DFT results

At the r2SCAN+rVV10 level, Hf2 S3 Se1 [P21/m, #11] (remark: doubtful) shows a me* of 0.57 m_0. According to PBEsol, Mg6Sn5Bi [Immm] has a formation energy from the elements of -0.16 eV/atom. At the HSE06 level, the (0001) surface of Zr3NO [R-3] (5.2 Å film) shows a work function Φ of 4.40 eV. According to r²SCAN, a (010) slab of Al1 Ni2 P1 [P21/c, #14] (13.6 Å slab) has a work function Φ of 4.75 eV. At the r²SCAN level, a neutral phosphorus-on-cadmium antisite in Ag1 Cd1 La1 P2 [P3m1, #156] (30-atom simulation cell) shows a computed widest gap in the density of states around EF of 0.328 eV and a computed highest occupied to lowest unoccupied eigenvalue gap of 0.000 eV. According to PBEsol, Al6 Ti1 W1 [C2/m, #12] has a density of electronic states g(E) within roughly 0.4 eV on either side of the Fermi level of 0.300 states/eV per atom. At the PBEsol level, Co8 Ga4 Nb3 Ta1 [Pm-3m, #221] shows a total magnetic moment per atom of 0.50 Bohr magnetons per atom. According to r2SCAN+rVV10+SOC, Al10 Nb1 Pt4 Ta1 [Cmmm, #65] has a volume per atom of 15.1 Å³ per atom. At the HISS level, a (110) slab of Nb1 Ru4 Y3 [P4/mmm, #123] (4.6 Å slab) shows a density of electronic states g(E) within roughly 0.2 eV on either side of the Fermi level of 0.305 states/eV per atom. At the PET-MAD-S 1.6 (machine-learned potential) level, a neutral selenium interstitial in Ge1 Sc1 Se1 [P4/nmm, #129] (pure-element reservoirs, 24-atom supercell) shows an energy of formation of 2.04 eV. At the PET-OMat-S (machine-learned potential) level, antimony replacing selenium (3-fold site) in Se3 V2 [P21/m, #11] (1 in every 18 substituted) shows an energy of substitution of 1.76 eV. At the PBEsol level, a slab cut parallel to the (101) plane of Rh1 Sn2 (around 11 angstroms thick, outermost tin swapped out for germanium) shows a mean distance to the closest neighbouring atom of 2.655 Å, a vertical distance between the top and bottom atoms of 8.528 Å and a distance from a substituted site to the nearest host atom in the film of 2.581 Å. At the HSE06+D3(BJ) level, mercury replacing indium (next to 1 In and 3 Se) in Ga1 In2 Se3 [C2/m, #12] (1 in every 12 substituted) shows a computed widest gap in the density of states around EF of 1.418 eV and a computed highest occupied to lowest unoccupied eigenvalue gap of 0.000 eV. At the HSEsol level, a neutral copper-site vacancy (site 2 of 4) in Ag2 Al3 Cu7 [Imm2, #44] (36-atom simulation cell) shows a density of electronic states g(E) within roughly 0.4 eV on either side of the Fermi level of 0.221 states/eV per atom. At the HSE06 level, a (001) slab of Ni1 O6 V2 [C2/c, #15] (10.6 Å slab) shows a CBM depth below vacuum of 5.27 eV. According to HSE06, a (11-20) slab of Cr2 N1 Rh1 [R3m, #160] (4.0 Å slab) has a work function Φ of 4.02 eV.